formula	symmetry	functional	permittivity at 633 nm (ε1)	permittivity at 633 nm (ε2)
ZnGa2Sn2	P4/mbm	r2SCAN	-35	16
WPd12	Im-3	r2SCAN	-1.8	28
CeP	Fm-3m	r²SCAN+rVV10	12	8.1
ZrTaC2	R-3m	r2SCAN	1.2	5.2
La4Pt2Au3	P-3m1	r2SCAN	-5.2	12
Sc2Pt2Ga3Ge	Cm	r2SCAN	3.5	24
Ca5Pt2Ga	I4/mcm	r2SCAN	-5.7	15
Y6AuIn5	Cmmm	r2SCAN	-2.3	24